Computed values

When Cu2ScYO4 [P-3m1, No. 164] is calculated with PBEsol (remark: doubtful), the hole conductivity effective mass (directional harmonic mean) is 1.832 mₑ. When a (100)-oriented surface of RuMg3 [I4/mmm, No. 139] (4.1 Å film) is calculated with PET-OMat-S (machine-learned potential), the specific surface energy is 0.75 J m-2. We ran MS-PBEl on RhPtGe [F-43m] (remark: doubtful: it includes the strain energy of another functional's geometry) and found that its E_form is -0.52 eV/atom. We ran HSE06 on a (11-20)-oriented surface of PdCo4 [R-3m, No. 166] (6.3 Å film) and found that its calculated electronic band gap is 0.00 eV. When Al4B4N7P [Pm, No. 6] is calculated with HSE06, the density of states N(E) averaged over approximately EF ± 0.4 eV is 0.075 states/eV per atom. We ran LDA on the (001) surface of KAsF6 [C2/m] (16.8 Å film) and found that its electron affinity (EA) is 4.31 eV. We ran optPBE-vdW on the Cd_Mg defect in Pt9Mg2Sb [P4/mmm, No. 123] (1 in 8) and found that its substitutional energy is 1.77 eV. When In2S2Se [C2/c] is calculated with PET-OMAD-S (machine-learned potential), the E_form is -0.53 eV/atom. We ran PET-OMat-S (machine-learned potential) on Ba3As [R-3m] (remark: without LO-TO splitting) and found that its highest Γ-point phonon frequency is 126 cm-1. When CaMgS2O8 [P-3m1] is calculated with PBEsol, the bulk modulus B is 80 GPa. We ran PBEsol on CoMnCrSi [F-43m, No. 216] (remark: doubtful) and found that its density of states N(E) averaged over approximately EF ± 0.4 eV is 0.475 states/eV per atom, its DOS spin polarization near EF is 48.51 % and its highest spin magnetic moment among all atomic sites is 2.411 Bohr magnetons. We ran mBEEF on a (010)-oriented surface of Al2MoTi [Imm2, No. 44] (6.3 Å film) (remark: doubtful: the average over energy may be far from the value at the Fermi level itself, and can even change the other way) and found that its density of states N(E) averaged over approximately EF ± 0.2 eV is 0.706 states/eV per atom.